Formula, Case, Functional, Remark, Isotropic ¹⁴N hyperfine coupling a [MHz], Axial ¹⁴N hyperfine coupling b (A∥ = a + 2b) [MHz]
aluminium nitride, "Al-site B neighboring Al-site Ga (BAl–GaAl), charge +1, spin 1/2, about C1 symmetry, nucleus: N with 4 Al at 1.87 to 1.90 Å, 2.9 Å from the atom with the most spin, the lower in isotropic coupling's size of 2 such", r²SCAN on HSE06 geometries, in a test radical the isotropic part was over 25% off the all-electron value, 4.50, 2.54